DFT results

## Al3Sc in Pm-3m, nitrogen diffusing interstitially, P_N2 = 1 bar, hypothetical dilute solution with compound formation suppressed
PBEsol + harmonic transition-state theory on rescaled r²SCAN geometries and vibrations results
remark: not checked against measurements; beyond the dilute limit, so only a formal value
log10 of the permeability in atoms/(m s) (100 °C): 12.8
log10 of the permeability in atoms/(m s) (400 °C): 15.0
log10 of the permeability in atoms/(m s) (800 °C): 16.2

## Pd2Si in P-62m, N migration by the interstitial mechanism, in the fastest direction, along [001], under 1 bar each of NH3 and H2, as if the solution stayed dilute and no compound formed
RPBE + harmonic transition-state theory on rescaled r²SCAN geometries and vibrations results
remark: not checked against measurements; one saddle of the network is mostly a move of host atoms, with an assumed prefactor
log10 of the permeability in atoms/(m s) (100 °C): -27.7
log10 of the permeability in atoms/(m s) (400 °C): -5.0
log10 of the permeability in atoms/(m s) (800 °C): 5.8

## Nb in Im-3m, O migration by the interstitial mechanism, under 1 bar of O2, as if the solution stayed dilute and no compound formed
r²SCAN + harmonic transition-state theory results
remark: this method missed its lab check on diffusivities; beyond the dilute limit, so only a formal value
log10 of the permeability in atoms/(m s) (100 °C): 60.8
log10 of the permeability in atoms/(m s) (400 °C): 41.7
log10 of the permeability in atoms/(m s) (800 °C): 32.9

## Co in Fm-3m, fluorine diffusing interstitially, FM, p_HF = p_H2 = 1 bar, dilute approx., compound phases excluded
PBEsol + harmonic transition-state theory on rescaled RPBE geometries and vibrations results
remark: not checked against measurements
log10 of the permeability in atoms/(m s) (100 °C): -48.0
log10 of the permeability in atoms/(m s) (400 °C): -18.6
log10 of the permeability in atoms/(m s) (800 °C): -4.9

## Au in Fm-3m, oxygen diffusing interstitially, exposed to H2O and H2 at 1 bar each, extrapolated from infinite dilution, ignoring compound formation
PBEsol + harmonic transition-state theory on rescaled r²SCAN geometries and vibrations results
remark: the same calculation in r2SCAN missed its lab check on diffusivities
log10 of the permeability in atoms/(m s) (100 °C): -37.9
log10 of the permeability in atoms/(m s) (400 °C): -11.7
log10 of the permeability in atoms/(m s) (800 °C): 0.6

## Mo3Al in Pm-3n, chlorine diffusing interstitially, P_Cl2 = 1 bar, hypothetical dilute solution with compound formation suppressed
PBEsol + harmonic transition-state theory on rescaled r²SCAN geometries and vibrations results
remark: not checked against measurements
log10 of the permeability in atoms/(m s) (100 °C): -68.7
log10 of the permeability in atoms/(m s) (400 °C): -30.3
log10 of the permeability in atoms/(m s) (800 °C): -12.4

## Fe in Im-3m, nitrogen diffusing interstitially, FM, p_NH3 = p_H2 = 1 bar, dilute approx., compound phases excluded
PBEsol + harmonic transition-state theory on rescaled RPBE geometries and vibrations results
remark: the same calculation in RPBE missed its lab check on diffusivities
log10 of the permeability in atoms/(m s) (100 °C): 2.9
log10 of the permeability in atoms/(m s) (400 °C): 12.2
log10 of the permeability in atoms/(m s) (800 °C): 16.7

## Ir in Fm-3m, bromine diffusing interstitially, exposed to HBr and H2 at 1 bar each, extrapolated from infinite dilution, ignoring compound formation
r²SCAN + harmonic transition-state theory results
remark: not checked against measurements; the small cell strains the interstitial, raising its energy; the small cell strains the saddle, raising its energy
log10 of the permeability in atoms/(m s) (100 °C): -157.6
log10 of the permeability in atoms/(m s) (400 °C): -79.7
log10 of the permeability in atoms/(m s) (800 °C): -43.5

## Ta in Im-3m, chlorine diffusing interstitially, P_Cl2 = 1 bar, hypothetical dilute solution with compound formation suppressed
r²SCAN + harmonic transition-state theory results
remark: not checked against measurements
log10 of the permeability in atoms/(m s) (100 °C): -17.5
log10 of the permeability in atoms/(m s) (400 °C): -1.9
log10 of the permeability in atoms/(m s) (800 °C): 5.3

## W in Pm-3n, oxygen diffusing interstitially, exposed to H2O and H2 at 1 bar each, extrapolated from infinite dilution, ignoring compound formation
PBEsol + harmonic transition-state theory on rescaled r²SCAN geometries and vibrations results
remark: the same calculation in r2SCAN missed its lab check on diffusivities
log10 of the permeability in atoms/(m s) (100 °C): -22.0
log10 of the permeability in atoms/(m s) (400 °C): -3.3
log10 of the permeability in atoms/(m s) (800 °C): 5.5

## CoAl in Pm-3m, B migration by the interstitial mechanism, under 1 bar each of B2H6 and H2, as if the solution stayed dilute and no compound formed
PBEsol + harmonic transition-state theory on rescaled r²SCAN geometries and vibrations results
remark: not checked against measurements; run without spin, though r2SCAN would give the crystal moments
log10 of the permeability in atoms/(m s) (100 °C): -22.2
log10 of the permeability in atoms/(m s) (400 °C): 0.0
log10 of the permeability in atoms/(m s) (800 °C): 10.4

## NbAl3 in I4/mmm, hydrogen diffusing interstitially, tunneling neglected, fastest direction, which lies in the (001) plane, at 1 bar H2, assuming a dilute solution and no compound formation
r²SCAN+rVV10 + harmonic transition-state theory on rescaled r²SCAN geometries and vibrations results
remark: not checked against measurements
log10 of the permeability in atoms/(m s) (100 °C): 5.8
log10 of the permeability in atoms/(m s) (400 °C): 11.9
log10 of the permeability in atoms/(m s) (800 °C): 14.6

## RuSi in Pm-3m, oxygen diffusing interstitially, P_O2 = 1 bar, hypothetical dilute solution with compound formation suppressed
PBEsol + harmonic transition-state theory on rescaled r²SCAN geometries and vibrations results
remark: not checked against measurements; reaching this path from the most stable site may cost more
log10 of the permeability in atoms/(m s) (100 °C): -10.3
log10 of the permeability in atoms/(m s) (400 °C): 2.3
log10 of the permeability in atoms/(m s) (800 °C): 8.2

## Rh in Fm-3m, P migration by the interstitial mechanism, under 1 bar of P2, as if the solution stayed dilute and no compound formed
PBEsol + harmonic transition-state theory on rescaled r²SCAN geometries and vibrations results
remark: not checked against measurements; the small cell strains the saddle, raising its energy
log10 of the permeability in atoms/(m s) (100 °C): -10.9
log10 of the permeability in atoms/(m s) (400 °C): 1.8
log10 of the permeability in atoms/(m s) (800 °C): 7.7

## RuAl in Pm-3m, hydrogen diffusing interstitially, without tunneling correction, p(H2) = 1 bar, dilute limit assumed, compound formation ignored
r²SCAN+rVV10 + harmonic transition-state theory on rescaled r²SCAN geometries and vibrations results
remark: not checked against measurements
log10 of the permeability in atoms/(m s) (100 °C): 12.4
log10 of the permeability in atoms/(m s) (400 °C): 15.5
log10 of the permeability in atoms/(m s) (800 °C): 16.9

## Ni3Si in Pm-3m, H migration by the interstitial mechanism, no tunneling, under 1 bar of H2, as if the solution stayed dilute and no compound formed
PBEsol + harmonic transition-state theory on rescaled r²SCAN geometries and vibrations results
remark: not checked against measurements; beyond the dilute limit, so only a formal value
log10 of the permeability in atoms/(m s) (100 °C): 5.5
log10 of the permeability in atoms/(m s) (400 °C): 11.9

## TaN in P-6m2, carbon diffusing interstitially, at rest C takes a site of N and pushes that atom out, in the fastest direction, within the (001) plane, under 1 bar each of CH4 and H2, as if the solution stayed dilute and no compound formed
RPBE + harmonic transition-state theory on rescaled r²SCAN geometries and vibrations results
remark: not checked against measurements; a lower path may have been missed
log10 of the permeability in atoms/(m s) (100 °C): -92.7
log10 of the permeability in atoms/(m s) (400 °C): -38.9
log10 of the permeability in atoms/(m s) (800 °C): -13.7

## Ni in Fm-3m, oxygen diffusing interstitially, FM, p_H2O = p_H2 = 1 bar, dilute approx., compound phases excluded
RPBE + harmonic transition-state theory results
remark: this method missed its lab check on diffusivities
log10 of the permeability in atoms/(m s) (100 °C): -29.0
log10 of the permeability in atoms/(m s) (400 °C): -6.9
log10 of the permeability in atoms/(m s) (800 °C): 3.5

## TiAlN2 in I41/amd, oxygen diffusing interstitially, at rest O takes a site of N and pushes that atom out, in the fastest direction, within the (001) plane, under 1 bar each of H2O and H2, as if the solution stayed dilute and no compound formed
r²SCAN+rVV10 + harmonic transition-state theory on rescaled r²SCAN geometries and vibrations results
remark: not checked against measurements
log10 of the permeability in atoms/(m s) (100 °C): -49.7
log10 of the permeability in atoms/(m s) (400 °C): -18.7
log10 of the permeability in atoms/(m s) (800 °C): -4.2

## Ti2CN in I41/amd, hydrogen diffusing interstitially, w/o tunneling, ∥ [001] (fastest axis), P_H2 = 1 bar, hypothetical dilute solid solution with no compound formed
r²SCAN + harmonic transition-state theory results
remark: not checked against measurements
log10 of the permeability in atoms/(m s) (100 °C): -10.7
log10 of the permeability in atoms/(m s) (400 °C): 2.7
log10 of the permeability in atoms/(m s) (800 °C): 8.9

## Ru in P63/mmc, O migration by the interstitial mechanism, in the fastest direction, along [001], under 1 bar of O2, as if the solution stayed dilute and no compound formed
PBEsol + harmonic transition-state theory on rescaled r²SCAN geometries and vibrations results
remark: the same calculation in r2SCAN missed its lab check on diffusivities; reaching this path from the most stable site may cost more
log10 of the permeability in atoms/(m s) (100 °C): -14.3
log10 of the permeability in atoms/(m s) (400 °C): -0.1
log10 of the permeability in atoms/(m s) (800 °C): 6.6

## CuAl2 in I4/mcm, boron diffusing interstitially, along [001], the fastest diffusion direction, p(B2H6) = p(H2) = 1 bar, assuming a dilute solution and no compound formation
PBEsol + harmonic transition-state theory on rescaled r²SCAN geometries and vibrations results
remark: not checked against measurements; beyond the dilute limit, so only a formal value
log10 of the permeability in atoms/(m s) (800 °C): 21.5

## NiAl in Pm-3m, H migration by the interstitial mechanism, no tunneling, under 1 bar of H2, as if the solution stayed dilute and no compound formed
r²SCAN+rVV10 + harmonic transition-state theory on rescaled r²SCAN geometries and vibrations results
remark: not checked against measurements
log10 of the permeability in atoms/(m s) (100 °C): 1.9
log10 of the permeability in atoms/(m s) (400 °C): 9.8
log10 of the permeability in atoms/(m s) (800 °C): 13.4

## Mo in Im-3m, Cl migration by the interstitial mechanism, under 1 bar of Cl2, as if the solution stayed dilute and no compound formed
PBEsol + harmonic transition-state theory on rescaled r²SCAN geometries and vibrations results
remark: not checked against measurements
log10 of the permeability in atoms/(m s) (100 °C): -62.9
log10 of the permeability in atoms/(m s) (400 °C): -27.1
log10 of the permeability in atoms/(m s) (800 °C): -10.5

## AuAl2 in Fm-3m, nitrogen diffusing interstitially, exposed to NH3 and H2 at 1 bar each, extrapolated from infinite dilution, ignoring compound formation
PBEsol + harmonic transition-state theory on rescaled r²SCAN geometries and vibrations results
remark: not checked against measurements
log10 of the permeability in atoms/(m s) (100 °C): -10.4
log10 of the permeability in atoms/(m s) (400 °C): 4.9
log10 of the permeability in atoms/(m s) (800 °C): 12.3

## Ag in Fm-3m, F migration by the interstitial mechanism, under 1 bar each of HF and H2, as if the solution stayed dilute and no compound formed
RPBE + harmonic transition-state theory on rescaled r²SCAN geometries and vibrations results
remark: not checked against measurements
log10 of the permeability in atoms/(m s) (100 °C): -9.3
log10 of the permeability in atoms/(m s) (400 °C): 2.9
log10 of the permeability in atoms/(m s) (800 °C): 8.6

## VN in P-6m2, hydrogen diffusing interstitially, w/o tunneling, ∥ [001] (fastest axis), P_H2 = 1 bar, hypothetical dilute solid solution with no compound formed
PBEsol + harmonic transition-state theory on rescaled r²SCAN geometries and vibrations results
remark: not checked against measurements
log10 of the permeability in atoms/(m s) (100 °C): -2.2
log10 of the permeability in atoms/(m s) (400 °C): 7.6
log10 of the permeability in atoms/(m s) (800 °C): 12.2

## Os in P63/mmc, O migration by the interstitial mechanism, in the fastest direction, along [001], under 1 bar each of H2O and H2, as if the solution stayed dilute and no compound formed
RPBE + harmonic transition-state theory on rescaled r²SCAN geometries and vibrations results
remark: the same calculation in r2SCAN missed its lab check on diffusivities; reaching this path from the most stable site may cost more
log10 of the permeability in atoms/(m s) (100 °C): -68.0
log10 of the permeability in atoms/(m s) (400 °C): -28.8
log10 of the permeability in atoms/(m s) (800 °C): -10.5

## WC in P-6m2, hydrogen diffusing interstitially, w/o tunneling, ∥ [001] (fastest axis), P_H2 = 1 bar, hypothetical dilute solid solution with no compound formed
RPBE + harmonic transition-state theory on rescaled r²SCAN geometries and vibrations results
remark: not checked against measurements
log10 of the permeability in atoms/(m s) (100 °C): 0.7
log10 of the permeability in atoms/(m s) (400 °C): 9.3
log10 of the permeability in atoms/(m s) (800 °C): 13.3

## TiSi2 in Fddd, N migration by the interstitial mechanism, with a the shortest axis and c the longest, in the fastest direction, along [010], under 1 bar each of NH3 and H2, as if the solution stayed dilute and no compound formed
r²SCAN + harmonic transition-state theory results
remark: not checked against measurements
log10 of the permeability in atoms/(m s) (100 °C): -6.6
log10 of the permeability in atoms/(m s) (400 °C): 6.9
log10 of the permeability in atoms/(m s) (800 °C): 13.4

## RhAl in Pm-3m, nitrogen diffusing interstitially, exposed to NH3 and H2 at 1 bar each, extrapolated from infinite dilution, ignoring compound formation
r²SCAN + harmonic transition-state theory results
remark: not checked against measurements
log10 of the permeability in atoms/(m s) (100 °C): -27.6
log10 of the permeability in atoms/(m s) (400 °C): -4.7
log10 of the permeability in atoms/(m s) (800 °C): 6.1

## PtAl2 in Fm-3m, fluorine diffusing interstitially, exposed to HF and H2 at 1 bar each, extrapolated from infinite dilution, ignoring compound formation
r²SCAN + harmonic transition-state theory results
remark: not checked against measurements; a lower, broken-up form of the interstitial isn't counted; one hop wasn't confirmed by a DFT saddle, so a barrier may be higher; in at least one functional the barrier is too small to resolve
log10 of the permeability in atoms/(m s) (100 °C): 1.0
log10 of the permeability in atoms/(m s) (400 °C): 8.5
log10 of the permeability in atoms/(m s) (800 °C): 12.1